Computed values

- a-GaZnO (Ga:Zn = 1:2), O atom (bonded to 1 Ga and 3 Zn; 3.06 Å from the defect) at an O vacancy holding one H (charge -1; as H on metal; the missing O was bonded to 1 Ga and 2 Zn; nearest metals Zn at 1.3 Å, Zn at 2.0 Å, Ga at 2.7 Å, Ga at 3.2 Å and Ga at 3.4 Å): LAK on r2SCAN geometries (remark: such values missed their lab check; a learned potential made the glass; metals trap two of the electrons, and in HSE06 such forms are almost never as stable as charge +1; the sign means little, as η is near 1) ¹⁷O quadrupole coupling constant (C_Q) 1.12 MHz
- amorphous In-Ga oxide (In:Ga = 2:1), O atom (bonded to 2 In and 1 Ga; to 3 In and 1 Ga without the defect; 1.81 Å from the defect) at interstitial H (charge -1; as a hydroxyl; nearest metals In at 2.4 Å, In at 2.5 Å, In at 2.5 Å, In at 2.9 Å and Ga at 3.2 Å): HSE06 on r2SCAN geometries (remark: such values missed their lab check; a learned potential made the glass; it may ionize in a larger cell; metals trap two of the electrons, and in HSE06 such forms are almost never as stable as charge +1; includes a lasting rearrangement of the glass) ¹⁷O quadrupole coupling constant (C_Q) 4.44 MHz
- amorphous In-Ga-Zn oxide (In:Ga:Zn = 1:1:2), O atom (bonded to 1 In, 1 Ga and 1 Zn; 3.65 Å from the defect) at an O vacancy with one H 3.4 Å away (charge -1; as H on metal; the missing O was bonded to 1 Ga and 3 Zn; the metals nearest to the vacant site are Zn at 1.5 Å, Ga at 1.6 Å, Zn at 2.8 Å, Zn at 3.3 Å and Zn at 3.4 Å): HSE06 on r2SCAN geometries (remark: such values missed their lab check; a learned potential made the glass; metals trap two of the electrons, and in HSE06 such forms are almost never as stable as charge +1) ¹⁷O quadrupole coupling constant (C_Q) 3.26 MHz
- a-InGaO (In:Ga = 3:1), O atom (bonded to 3 In and 1 Ga; 2.90 Å from the defect) at interstitial H (charge -1; as a hydroxyl; nearest metals Ga at 2.3 Å, Ga at 2.4 Å, In at 2.8 Å, In at 3.0 Å and In at 3.1 Å): HSE06 on r2SCAN geometries (remark: such values missed their lab check; a learned potential made the glass; it may ionize in a larger cell; metals trap two of the electrons, and in HSE06 such forms are almost never as stable as charge +1) ¹⁷O quadrupole coupling constant (C_Q) 2.43 MHz
- a-GaZnO (Ga:Zn = 2:1), O atom (bonded to 2 Ga and 1 Zn; 3.27 Å from the defect) at an O vacancy (charge 0; the missing O was bonded to 2 Ga and 1 Zn; nearest metals Ga at 1.5 Å, Ga at 1.6 Å, Zn at 2.4 Å, Zn at 3.1 Å and Ga at 3.2 Å): r2SCAN meta-GGA (remark: such values missed their lab check; a learned potential made the glass) ¹⁷O quadrupole coupling constant (C_Q) 4.92 MHz, electric field gradient asymmetry parameter 0.04
- amorphous Ga2O3, O atom (bonded to 3 Ga; 3.51 Å from the defect) at an O vacancy (charge +2; the missing O was bonded to 3 Ga; nearest metals Ga at 2.1 Å, Ga at 2.2 Å, Ga at 3.0 Å, Ga at 3.1 Å and Ga at 3.3 Å): r2SCAN meta-GGA (remark: such values missed their lab check; a learned potential made the glass) ¹⁷O quadrupole coupling constant (C_Q) 6.01 MHz, electric field gradient asymmetry parameter 0.35
- amorphous In-Zn oxide (In:Zn = 5:1), O atom (bonded to 3 In; 2.98 Å from the defect) at an O vacancy with one H 3.7 Å away (charge -1; as H on metal; the missing O was bonded to 3 In; the metals nearest to the vacant site are In at 1.9 Å, In at 2.0 Å, In at 2.4 Å, In at 2.7 Å and Zn at 4.0 Å): r2SCAN meta-GGA (remark: such values missed their lab check; a learned potential made the glass; the structure isn't a minimum in HSE06; it may ionize in a larger cell; metals trap two of the electrons, and in HSE06 such forms are almost never as stable as charge +1; the sign means little, as η is near 1) ¹⁷O quadrupole coupling constant (C_Q) 4.26 MHz, electric field gradient asymmetry parameter 0.98
- amorphous Ga-Zn oxide (Ga:Zn = 1:5), O atom (bonded to 4 Zn; 3.00 Å from the defect) at an O vacancy (charge 0; the missing O was bonded to 1 Ga and 2 Zn; nearest metals Ga at 1.5 Å, Zn at 1.5 Å, Zn at 2.2 Å, Zn at 3.2 Å and Zn at 3.6 Å): HSE06 on r2SCAN geometries (remark: such values missed their lab check; a learned potential made the glass; the sign means little, as η is near 1) ¹⁷O quadrupole coupling constant (C_Q) -0.91 MHz
- amorphous InGaZnO4 of low density (5.53 g/cm³), O atom (bonded to 1 In, 1 Ga and 1 Zn; 3.23 Å from the defect) at two interstitial H from a split H2 (charge 0; as one H on metal and a hydroxyl; the metals nearest to either H are Zn at 1.6 Å, Ga at 2.4 Å, Zn at 2.5 Å, Ga at 2.6 Å and Zn at 2.7 Å): r2SCAN meta-GGA (remark: such values missed their lab check; a learned potential made the glass) ¹⁷O quadrupole coupling constant (C_Q) 5.91 MHz, electric field gradient asymmetry parameter 0.32
- a-GaZnO (Ga:Zn = 5:1), O atom (bonded to 2 Ga and 1 Zn; 3.49 Å from the defect) at an O vacancy (charge 0; the missing O was bonded to 3 Ga; nearest metals Ga at 1.5 Å, Ga at 1.6 Å, Ga at 2.3 Å, Ga at 3.4 Å and Ga at 3.4 Å): HSE06 on r2SCAN geometries (remark: such values missed their lab check; a learned potential made the glass) ¹⁷O quadrupole coupling constant (C_Q) 4.45 MHz
- a-InGaZnO (In:Ga:Zn = 5:1:3), O atom (bonded to 1 In, 1 Ga and 2 Zn; 3.71 Å from the defect) at interstitial H (charge -1; as H on metal; nearest metals Zn at 1.7 Å, Zn at 1.9 Å, In at 2.3 Å, Ga at 2.4 Å and Zn at 3.1 Å): r2SCAN meta-GGA (remark: such values missed their lab check; a learned potential made the glass; usually not the lowest form at this charge) ¹⁷O quadrupole coupling constant (C_Q) 2.05 MHz, electric field gradient asymmetry parameter 0.34
- amorphous In-Zn oxide (In:Zn = 1:1), O atom (bonded to 2 In and 2 Zn; 2.81 Å from the defect) at an O vacancy (charge +2; the missing O was bonded to 2 In and 2 Zn; nearest metals In at 2.4 Å, In at 2.7 Å, Zn at 2.7 Å, Zn at 2.7 Å and Zn at 2.7 Å): HSE06 on r2SCAN geometries (remark: such values missed their lab check; a learned potential made the glass) ¹⁷O quadrupole coupling constant (C_Q) -2.59 MHz
- a-InZnO (In:Zn = 2:1), O atom (bonded to 3 In and 1 Zn; 2.69 Å from the defect) at an O vacancy holding one H (charge +1; as H on metal; the missing O was bonded to 2 In and 2 Zn; nearest metals Zn at 1.8 Å, Zn at 2.0 Å, In at 2.1 Å, In at 3.0 Å and In at 3.7 Å): LAK on r2SCAN geometries (remark: such values missed their lab check; a learned potential made the glass; includes a lasting rearrangement of the glass) ¹⁷O quadrupole coupling constant (C_Q) -1.45 MHz
- a-InGaZnO (In:Ga:Zn = 1:3:6), O atom (bonded to 3 Ga; to 2 Ga and 1 Zn without the defect; 1.95 Å from the defect) at an O vacancy (charge +2; the missing O was bonded to 2 Ga and 1 Zn; nearest metals Ga at 1.6 Å, Ga at 2.0 Å, Zn at 2.4 Å, Ga at 3.3 Å and Zn at 3.3 Å): HSE06 on r2SCAN geometries (remark: such values missed their lab check; a learned potential made the glass; includes a lasting rearrangement of the glass) ¹⁷O quadrupole coupling constant (C_Q) 7.18 MHz
- a-InGaZnO (In:Ga:Zn = 3:2:1), O atom (bonded to 4 In; 2.39 Å from the defect) at an O vacancy (charge +2; the missing O was bonded to 3 In; nearest metals In at 2.0 Å, In at 2.3 Å, In at 2.4 Å, Ga at 3.1 Å and Ga at 3.4 Å): HSE06 on r2SCAN geometries (remark: such values missed their lab check; a learned potential made the glass) ¹⁷O quadrupole coupling constant (C_Q) 4.15 MHz
- a-InGaZnO (In:Ga:Zn = 5:1:6), O atom (bonded to 2 In and 2 Zn; 2.84 Å from the defect) at an O vacancy holding one H (charge -1; as H on metal; the missing O was bonded to 2 In and 2 Zn; nearest metals Zn at 2.0 Å, In at 2.0 Å, Zn at 2.2 Å, In at 2.4 Å and Zn at 3.1 Å): LAK on r2SCAN geometries (remark: such values missed their lab check; a learned potential made the glass; it may ionize in a larger cell; metals trap two of the electrons, and in HSE06 such forms are almost never as stable as charge +1) ¹⁷O quadrupole coupling constant (C_Q) -1.42 MHz